Task: estimate the r2SCAN+rVV10 result for rock-salt yttrium antimonide.
Answer: highest phonon frequency 193 cm-1, mean phonon frequency 127 cm-1, Debye temperature of the mean phonon frequency 243 K, widest phonon gap 0 cm-1, zero point energy 23.6 meV/atom and isochoric specific heat at 298 K 0.229 J/(g K)